First-principles data

AuI (Cmme, orthorhombic), Cl-for-I substitution, site fraction 1/16 by LDA (remark: doubtful: it includes the strain energy of another functional's geometry) -> energy of substitution -0.1 eV
ZrWN (P4/nmm, tetragonal), P-for-N substitution, site fraction 1/8 by PET-MAD-S 1.6 (machine-learned potential) -> energy of substitution 2.0 eV
wadsleyite (Mg2SiO4) (Imma), Na substituting for Mg (site 1 of 3), 1 in 8 by MS-PBEl (remark: doubtful: it includes the strain energy of another functional's geometry) -> energy of substitution 4.4 eV
Y₃ZrRh₄ (P4/mmm, tetragonal), Sr-for-Y substitution (14-fold site), site fraction 1/12 by PET-OMat-S (machine-learned potential) -> energy of substitution 1.5 eV
Zr₄Co₇Ge₆ (Im3̄m, cubic), Al-for-Co substitution (6-fold site), site fraction 1/14 by MACE-MPA-0 (machine-learned potential) -> energy of substitution 1.4 eV
Hf₂Zr₂C₃ (P1̄, triclinic), B-for-C substitution (next to 3 Hf and 3 Zr), site fraction 1/12 by GGA-PBEsol -> energy of substitution 1.1 eV
Cd3Zn5Se4Te4 (R3m), As substituting for Se (site 4 of 4), 1 in 12 by LDA (remark: doubtful: it includes the strain energy of another functional's geometry) -> energy of substitution 1.4 eV
BaIrRhB₂ (I4̄m2, tetragonal), S-for-B substitution, site fraction 1/10 by optB88-vdW (remark: doubtful: it includes the strain energy of another functional's geometry) -> energy of substitution -0.4 eV
YbBr₂ (Pbcn, orthorhombic), Lu-for-Yb substitution, site fraction 1/8 by GGA-PBEsol (remark: doubtful: a missing or small moment may come from starting with too little spin, or none) -> energy of substitution 2.1 eV
MgRhSb (F4̄3m, cubic), Sn-for-Mg substitution, site fraction 1/8 by GGA-PBEsol -> energy of substitution 0.2 eV
CuHfNS (R3̄m, rhombohedral), As-for-S substitution, site fraction 1/8 by LDA (remark: doubtful: it includes the strain energy of another functional's geometry) -> energy of substitution 2.2 eV
Nb₂VMo (F4̄3m, cubic), Hf-for-vanadium substitution, site fraction 1/8 by MACE-MPA-0 (machine-learned potential) -> energy of substitution 0.3 eV
HfZr₂PtTe₈ (P3m1, trigonal), Sb-for-Te substitution (site 3 of 8), site fraction 1/32 by MACE-MPA-0 (machine-learned potential) (remark: doubtful: it includes the strain energy of another functional's geometry) -> energy of substitution 1.4 eV
A15 Nb₃Al, Ag-for-Al substitution, site fraction 1/8 by r²SCAN+SOC -> energy of substitution 1.5 eV
ordered Hf₀.₅Ti₀.₅S₁.₅Se₀.₅ (Cm, monoclinic), P-for-S substitution (site 6 of 6), site fraction 1/18 by r²SCAN+D3(BJ) -> energy of substitution 2.5 eV
Zr₅Pb₃O (P6₃/mcm, hexagonal), F-for-O substitution, site fraction 1/4 by GGA-PBEsol -> energy of substitution 1.4 eV
Y₃TaO₇ (Cmcm, orthorhombic), Hf-for-Y substitution (8-fold site), site fraction 1/12 by GGA-PBEsol -> energy of substitution 2.5 eV
Y2Sc3InN6 (P4mm), Cd substituting for In, 1 in 4 by PET-OMat-S+D3(BJ) (machine-learned potential) -> energy of substitution 1.0 eV
LaRh₂GaGe (I4mm, tetragonal), In-for-Ga substitution, site fraction 1/5 by PET-OMat-S (machine-learned potential) -> energy of substitution 0.9 eV
palmierite-type Sr₃V₂O₈, Cu-for-vanadium substitution, site fraction 1/4 by GGA-PBEsol (remark: doubtful: the cell's symmetry or starting geometry may have kept it from a lower structure) -> energy of substitution 11.0 eV
MgCd5Te6 (P-4m2), Sb substituting for Te (site 1 of 3), 1 in 12 by SevenNet-l3i5 (machine-learned potential) -> energy of substitution 1.0 eV
Ta₄NbV₃C₈ (Pmm2, orthorhombic), B-for-C substitution (site 4 of 6), site fraction 1/16 by r²SCAN -> energy of substitution 0.3 eV
RbLiCrO4 (P63), N substituting for O (5-fold site), 1 in 24 by GGA-PBEsol -> energy of substitution 5.0 eV
NiGa₂O₄ (I4₁/amd, tetragonal), Pb-for-Ga substitution, site fraction 1/8 by r²SCAN (remark: doubtful: it includes the strain energy of another functional's geometry) -> energy of substitution 2.5 eV